Computed values

diffusion of the Al self-interstitial along the Σ9 (221)[1-10] symmetric tilt grain boundary in CsCl-type RuAl; r2SCAN meta-GGA (remark: not checked against measurements; the defect's lowest form includes an antisite, and might come apart); defect segregation energy, E<sub>seg</sub>, from the RuAl bulk to the boundary (negative for attraction): -5.00 eV
bare Ru(0001), Cl atom (in ClMoO; bonded to Mo) of reacted MoOCl4 (split into ClMoO (on Ru) and 3 × Cl (on Ru)), coverage 0.99 per nm²; PBEsol ΔSCF on r2SCAN+rVV10 geometries (remark: not checked against measurements; other products may be lower); Cl 2p3/2 binding energy shift relative to Cl bonded to Mo in gas-phase MoOCl<sub>4</sub> (work function of the adsorbate-free surface added): -2.30 eV
amorphous InGaZnO4 of low density (4.75 g/cm³), O atom (bonded to 1 In and 2 Ga at 1.84 to 2.09 Å), defect-free, quenched sample 7; LAK on r2SCAN geometries (remark: such values missed their lab check; a learned potential made the glass); ¹⁷O quadrupolar coupling constant C_Q: 4.02 MHz
isolated slab with 5 metal-atom layers built from bulk ferroelectric Pca21 Hf<sub>0.5</sub>Zr<sub>0.5</sub>O<sub>2</sub> in the (111) orientation, polar along c, Hf and Zr ordered in alternate layers, after adsorption of 4 H<sub>2</sub>O on each face of the 45 Å² cell; one-shot HSE06 on r2SCAN+rVV10 orbitals and geometries (remark: not checked against measurements; some molecules are loosely bound and turn easily; sensitive to the arrangement of H; the k-mesh can miss a band edge); electron affinity χ of the positively poled surface, referenced to the bulk conduction band minimum: 0.13 eV; bulk-based EA of the negatively polarized surface: 1.58 eV
InMe3 adsorbed on bare rutile SnO2(110), coverage 0.78 per nm², reacted: split into InC2H6 (on O) and CH3 (on O), 1 In-C bond opened; r2SCAN+rVV10 (remark: electrons probably enter the slab's conduction band, so it's sensitive to the cell and method); total Bader charge of the atoms originally in the adsorbate: 1.31 e; adsorption-induced vacuum level shift: -1.83 eV
β-silicon nitride, C at the Si position (C<sub>Si</sub>), charge 0, Cs symmetry, local vibrational mode: the highest of 3, in a phonon gap; RPBE at r2SCAN's lattice (remark: its lab check passed, but had no case like this); wave number within the harmonic approximation: 799 cm⁻¹
gas-phase dissociative electron attachment e⁻ + TiCpMe → TiCp⁻ + CH3; CCSD(T)//ωB97X-D3(BJ) (remark: not checked against measurements; a ground state's spin is unsure); 0 K thermochemical threshold energy: 2.46 eV
Ga<sub>2</sub>O<sub>3</sub> with an amorphous structure, O atom (bonded to 3 Ga at 1.82 to 1.91 Å), defect-free quenched configuration #3; LAK on r2SCAN geometries (remark: such values missed their lab check; a learned potential made the glass); ¹⁷O quadrupolar coupling constant C_Q: 3.45 MHz
bare TiN(100), surface Ti atom (bonded to 5 N, and to O of the adsorbate; 0.1 Å below the adsorbate-free surface's top heavy atom) beside intact adsorbed SiMe3(OEt), coverage 0.86 per nm²; PBEsol ΔSCF on r2SCAN+rVV10 geometries (remark: its lab check passed, but had no case like this); ΔE<sub>B</sub>(Ti 2p3/2) relative to the substrate line: 0.16 eV
the gas-phase ion-pair formation e⁻ + BiS → Bi⁺ + S⁻ + e⁻; PBE0-D3(BJ)//ωB97X-D3(BJ) (remark: not checked against measurements; an atom's spin-orbit lowering may be too small); 0 K thermochemical threshold energy: 8.65 eV
BaCu<sub>2</sub>P<sub>4</sub> [Fddd], r2SCAN-relaxed structure, a < b < c; HSE06 hybrid DFT (remark: its Fermi surface is small, so slight doping could change this greatly); (ρ₀λ)_a, constant mean free path: 325 ×10⁻¹⁶ Ω m²; (ρ₀λ)_b, constant mean free path: 285 ×10⁻¹⁶ Ω m²; ρ₀λ product along c (constant mean free path approximation): 286 ×10⁻¹⁶ Ω m²; ratio λ/⟨σ⟩ of mean free path to direction-averaged conductivity (constant λ): 298 ×10⁻¹⁶ Ω m²
amorphous Ga-Zn oxide (Ga:Zn = 1:1), Zn atom (bonded to 5 O; 3.95 Å from the defect) at an O vacancy (charge 0; the missing O was bonded to 1 Ga and 3 Zn; nearest metals Zn at 1.5 Å, Ga at 1.7 Å, Zn at 1.8 Å, Zn at 2.5 Å and Ga at 3.3 Å); r2SCAN meta-GGA (remark: such values missed their lab check; a learned potential made the glass); ⁶⁷Zn NMR quadrupolar coupling parameter C_Q: -10.0 MHz; EFG asymmetry parameter η: 0.28
interstitial hydrogen close to the interface of m-HfO<sub>2</sub>(001) with amorphous SiO<sub>2</sub>, site in a-SiO<sub>2</sub> at 1.5 Å from interface no. 1, bound to 1 O in the +1 state and to 1 Si in the -1 state; r2SCAN meta-GGA (remark: one site in one model; the same calculation in HSE06 missed its lab check); Fermi level above the monoclinic HfO<sub>2</sub> VBM at which charge states +1 and -1 have equal formation energy: 3.29 eV
bulk solid phase of GaF<sub>3</sub> [R-3c], etch reaction GaF3(s) + CH4(g) → GaF2(CH3)(g) + HF(g); r2SCAN+rVV10; total reaction energy per atom removed: 3.48 eV
monoclinic HfO<sub>2</sub>(-111) fluorinated to 18.3 F atoms/nm², surface Hf atom (bonded to 3 O and 4 F, and to O of the adsorbate; 2.1 Å below the adsorbate-free surface's top heavy atom) beside intact adsorbed MeOH, θ = 0.76 nm⁻²; HSE06 ΔSCF on r2SCAN+rVV10 geometries (remark: its lab check passed, but had no case like this; the surface is metastable, as it has a lower form; a bond of the surface opens; less sure for a transition metal in a compound); ΔE<sub>B</sub>(Hf 4f7/2) relative to the substrate line: 1.06 eV
gas-phase ion-pair formation e⁻ + ZrCp(NMe2) → Zr(NMe2)⁺ (rearranged) + Cp⁻ + e⁻; r2SCAN-D4//ωB97X-D3(BJ) (remark: not checked against measurements); 0 K thermochemical threshold energy: 8.28 eV
an isolated pair of neutral Cd and I atoms, lowest electronic state found, spin-unrestricted; scalar-relativistic r2SCAN; net number of unpaired spins at a separation of 0.35 Å: 1; net number of unpaired spins at a separation of 0.4 Å: 1; net number of unpaired spins at a separation of 0.45 Å: 1; net number of unpaired spins at a separation of 0.5 Å: 1; net number of unpaired spins at a separation of 0.6 Å: 3; net number of unpaired spins at a separation of 0.7 Å: 3
non-crystalline In–Ga–Zn oxide with [In]:[Ga]:[Zn] = 3:1:1, O atom (bonded to 3 In; 3.34 Å from the defect) at an O vacancy holding two H (charge 0; as two H on metals; the missing O was bonded to 2 In and 2 Zn; nearest metals Zn at 1.9 Å, In at 2.2 Å, Zn at 2.5 Å, In at 2.5 Å and Zn at 3.0 Å); LAK on r2SCAN geometries (remark: such values missed their lab check; a learned potential made the glass); ¹⁷O quadrupolar coupling constant C_Q: 5.70 MHz
CH<sub>3</sub>C(C)O* → CH<sub>3</sub>CO* + C* on Ir(111); harmonic transition-state theory on optB88-vdW//rev-vdW-DF2 (remark: the same calculation in rev-vdW-DF2 missed its lab check on barriers); log10 of the forward rate coefficient in s⁻¹ at 200 °C: 4.3; log10 of the forward rate coefficient in s⁻¹ at 300 °C: 5.6; log10 of the forward rate coefficient in s⁻¹ at 400 °C: 6.5; log10 of the backward rate constant in site⁻¹ s⁻¹ at 300 °C and unit coverages: 5.2
a free-standing (-111) film of 6 cation layers cut from monoclinic (P21/c) ZrO2, bare, doped with 2 La for Zr and 1 O vacancy per 44 Å² cell, dopants in the middle layers; r2SCAN+rVV10 (remark: not checked against measurements); average effective coordination number (ECN) of lanthanum atoms: 6.6; average nearest-neighbor bond length of La: 2.409 Å; average q<sub>Bader</sub>(La): 2.13 e; minimum distance between lanthanum atoms: 3.65 Å; d<sub>min</sub>(La–V_O): 1.65 Å; average change in bond vectors far from the dopants: 0.07 Å
a-In-Ga-O (cation ratio In:Ga = 1:1), In atom (bonded to 6 O at 2.16 to 2.33 Å), defect-free quenched configuration #2; r2SCAN meta-GGA (remark: such values missed their lab check, which had only other elements; a learned potential made the glass); quadrupole coupling constant C_Q of ¹¹⁵In: 43 MHz; EFG asymmetry parameter η: 0.28
the gas-phase dissociation BMe(PH3) → BMe + PH3; ωB97M-V//ωB97X-D3(BJ) (remark: not checked against measurements; a ground state's spin is unsure); bond dissociation energy (BDE) at 0 K: 0.00 eV
Ge–Si oxidation by H<sub>2</sub>O<sub>2</sub>(aq) in SiGe modeled as the Ge(GeH<sub>3</sub>)<sub>2</sub>(OH)-SiH<sub>3</sub> cluster, multistep oxidation in 1 M etchant with 3 extra explicit solvent waters; r2SCAN-D4/SMD//B3LYP-D4 (remark: this method missed its lab check); Gibbs energy change ΔG for forming the prereaction complex from the separated reactants at 25 °C: 15.5 kJ/mol; Gibbs free energy of the first transition state (Si-O bond formation and 2 H transfers) relative to the separated reactants at 25 °C: 65.8 kJ/mol; G(intermediate) − G(separated reactants) with the bond still intact at 25 °C: 52.3 kJ/mol; Gibbs energy of the second transition state relative to the separated reactants (Ge-O forms, Ge-Si breaks, O-O breaks and 2 H transfers, 25 °C): 56.3 kJ/mol; Gibbs energy ΔG of the post-reactive complex relative to the reactants at infinite separation (25 °C): -423.7 kJ/mol
β-Ga2O3 (C2/m) with Ge on 2.5% of the Ga sites (9.5×10²⁰ cm⁻³), periodic array of neutral dopants, site beside 4 O, at the undoped r2SCAN lattice, site symmetry m, no spin-orbit coupling; TASK on r2SCAN geometries (remark: the same calculation in HSE06 missed its lab check; another form is close in energy, and other methods may prefer it); a-axis optical effective mass of the pure host with the Fermi level rigidly shifted to give the same electron density: 0.456 m0; rigid-band optical effective mass of the undoped host along the b axis at the same electron density: 0.433 m0; rigid-band electron optical mass normal to the (001) plane of the dopant-free host at the same carrier concentration: 0.427 m0
a-In-Zn-O (cation ratio In:Zn = 5:1), defect-free quenched configuration #2; HSE06 ΔSCF on r2SCAN geometries (remark: such values missed their lab check; a learned potential made the glass); shift of the mean ΔBE (O 1s − In 3d) from its value in crystalline In<sub>2</sub>O<sub>3</sub>: -0.18 eV; shift of the mean ΔBE (O 1s − Zn 2p) from its value in crystalline ZnO: -0.34 eV
non-crystalline In–Ga–Zn oxide with [In]:[Ga]:[Zn] = 2:1:3, In atom (bonded to 4 O and 1 H; to 4 O without the defect; 1.96 Å from the defect) at interstitial H (charge -1; as H on metal; nearest metals Zn at 1.7 Å, In at 2.0 Å, Zn at 3.0 Å, In at 3.0 Å and Zn at 3.5 Å); HSE06 on r2SCAN geometries (remark: such values missed their lab check, which had only other elements; a learned potential made the glass; usually not the lowest form at this charge); quadrupole coupling constant C_Q of ¹¹⁵In: -179 MHz
gas-phase DI channel e⁻ + RuO(OH)<sub>2</sub> → 2e⁻ + Ru(OH)<sub>2</sub>⁺ + O; ωB97M-V//ωB97X-D3(BJ) (remark: not checked against measurements; a ground state's spin is unsure); 0 K thermochemical threshold energy: 13.15 eV
bare Rh(111) surface, ordered monolayer of the thiol C4H10S (R-SH → RS* + ½ H2, R = butyl), molecular coverage 4.02 nm⁻², 1 per periodic cell; rev-vdW-DF2; number of gauche torsions along the tails, N<sub>g</sub>: 0 per cell; mean molecule–substrate bond count: 3 per molecule; average adsorbate–substrate bond length d(S–Rh): 2.49 Å
wurtzite aluminum nitride, complex formed by the H interstitial and the H interstitial (H<sub>i</sub>–H<sub>i</sub>), charge -1, spin 1/2, about C3v symmetry, nucleus: N with 4 Al at 1.88 to 1.90 Å, 2.36 Å from the atom with the most spin, mean of 3 alike; r2SCAN on HSE06 geometries (remark: this charge is never the stable one; in a test radical the isotropic part was over 25% off the all-electron value); isotropic ¹⁴N hfcc: 7.47 MHz; ¹⁴N anisotropic hyperfine constant b (A∥ = a + 2b): 2.65 MHz
Si_3≡Si• defect near the interface of SiO<sub>2</sub> on Si-strained Si<sub>0.75</sub>Ge<sub>0.25</sub>(001), 0.8 Å into the Si0.75Ge0.25 from interface 2, total charge -1, reaction: Si-H + H in a bond of the channel → bare Si + H2; HSE06 hybrid DFT (remark: one path at one site in one model; the bonds that change differ from those named; the reactants have a lower arrangement; the products have a lower arrangement; this method missed its lab check); energy change of the reaction (products minus reactants): 0.38 eV
Al2O3 on cation-terminated In0.5Ga0.5As(001), Al atom (bonded to 4 O at 1.78 to 2.12 Å; 1.7 Å from the defect's centre; 2.0 Å into the amorphous Al2O3 from the interface) at an O vacancy (charge 0; 3.3 Å into the amorphous Al2O3 from the interface) in a stack; r2SCAN ΔSCF on HSE06 geometries (remark: atoms' shifts narrowly missed their lab check; one small model of the interface; the alloy is an ordered stand-in; the frozen core made Al's shifts 12% off in test molecules); ΔBE(Al 2p) vs. the interior mean of defect-free amorphous Al<sub>2</sub>O<sub>3</sub>: 0.01 eV
WC [P-6m2], WC-type structure, in shear on (0001) along [1-100], other stresses relaxed; r2SCAN meta-GGA; length of the most stretched W–C bond at 0% shear strain: 2.199 Å; length of the most stretched W–C bond at 1.4% shear strain: 2.215 Å; length of the most stretched W–C bond at 3.5% shear strain: 2.240 Å; length of the most stretched W–C bond at 7% shear strain: 2.287 Å; length of the most stretched W–C bond at 10.5% shear strain: 2.347 Å; length of the most stretched W–C bond at 12.2% shear strain: 2.388 Å